DFT results

Br/InP(110) with 16.3 Br atoms nm⁻² adsorbed on the originally clean surface, reaction 1/2 Br2(g) → Br(surface), 1.47 nm² supercell; rev-vdW-DF2//r2SCAN+rVV10 (remark: r2SCAN+rVV10 missed its lab check on metals; a lower structure may exist; a rebuilt layer, which a real surface needn't reach); average ΔE of reaction over the coverage range from zero to the present coverage: -1.16 eV; incremental reaction energy, averaged from 12.2 per nm² up to this coverage: -0.80 eV
reaction 2 Ru(Me-amd)2(CO)2(g) + 3 SiH4(g) → Ru2Si3(s) + 4 CH3NCCH2(g) + 4 HCN(g) + 4 CO(g) + 12 H2(g), Me-amd: N,N'-dimethylacetamidinate; optB88-vdW//rev-vdW-DF2 (remark: this method missed its lab check, putting depositions too far uphill); ΔE_rxn (electronic): 14.54 eV; thermodynamic driving force as ΔG of reaction at 200 °C, each gas at 1 bar: -0.32 eV; thermodynamic driving force as ΔG of reaction at 300 °C, each gas at 1 bar: -2.93 eV; thermodynamic driving force as ΔG of reaction at 400 °C, each gas at 1 bar: -5.56 eV